r2SCAN with HSE06 band edges gives an interstitial W atom in B4C (tetraboron carbide) (Cm) (in the growth that favours it most, with chemical potentials relative to the elements of -0.78 eV for W) (remark: a lower state may be missing; an unsure finite-size correction; not checked against measurements) a formation energy with Fermi level at valence band top (charge +3) of 5.77 eV and a formation energy with Fermi level at valence band top (charge -4) of 22.52 eV.
HSE06 predicts that an interstitial W atom in cubic zinc telluride (with the pure elements as reservoirs) (remark: a lower state may be missing; a hybrid suits this metal reservoir poorly; not checked against measurements) has a formation energy with Fermi level at valence band top (charge -2) of 10.17 eV.